Crystal, Space group, Case, Method, Remark, Result
Nb2N (diniobium nitride), P-31m, Mg_i diffusion, r2SCAN meta-GGA, -, Bader charge of Mg (in the lowest state) 1.40 e; magnetic moment of Mg (in the lowest state) 0 μB; relaxation volume (in the lowest state) 19.2 Å³; shortest Mg-Nb distance (in the lowest state) 2.37 Å
4H-SiC, P63mc, "Cl on C's site next to Mg on Si's site, 4H polytype, charge +1, on the C site with 4 Si at 1.89 Å and the Si site with 4 C at 1.89 to 1.90 Å, atom: Mg with 3 C at 2.01 Å and 1 Cl at 2.33 Å, part of the defect", r2SCAN meta-GGA, -, Bader charge of Mg (ground state) 1.55 e
added Mg atom in a-Ti38B25N37, -, "initially placed in the largest voids and relaxed, averaged over sites", r2SCAN meta-GGA, a learned potential made the glass, Bader charge of Mg (at rest) 1.69 e; Bader volume of Mg (at rest) 5.0 Å³; magnetic moment of Mg (at rest) 0 μB; distance from Mg to its nearest atom (at rest) 2.06 Å
an extra Mg atom in amorphous Na2Si2O5, -, "charge 0, mean over cells' lowest sites", r2SCAN meta-GGA, a learned potential made the glass, Bader charge of Mg 1.75 e; net spin moment 0.0 μB
NbB2 (niobium diboride), P6/mmm, Mg_i diffusion, r2SCAN meta-GGA, -, Bader charge of Mg (at the transition state) 1.54 e; magnetic moment of Mg (at the transition state) 0 μB; relaxation volume (at the transition state) 21.2 Å³; shortest Mg-B distance (at the transition state) 1.97 Å; shortest Mg-Nb distance (at the transition state) 2.19 Å
Os (osmium), P63/mmc, Mg substitutional, r2SCAN meta-GGA, -, Bader charge of Mg 1.62 e; magnetic moment of Mg 0 μB; relaxation volume 1.7 Å³; shortest Mg-Os distance 2.72 Å
Mg_Pd in a-Pd80Si20, -, arithmetic mean over sites, r2SCAN meta-GGA, a learned potential made the glass, Bader charge of Mg 1.62 e; Bader volume of Mg 5.3 Å³; magnetic moment of Mg 0 μB; distance from Mg to its nearest atom 2.62 Å